formula; system; method; remark; ΔRA relative to the clean boundary [fΩ m²]; Sharvin-corrected specific resistance [fΩ m²]; R̄ [%]; specific Landauer conductance (per unit area) [×10¹⁵ S/m²]
Sn at the Σ3 (111)[1-10] STGB in bcc W; replacing W, 5.75 solute atoms per nm²; LAK + Landauer transport; "the same calculation in r2SCAN missed its lab check on pure metals' clean boundaries; may not be converged"; 0.73; 2.41; 63.9; 0.2656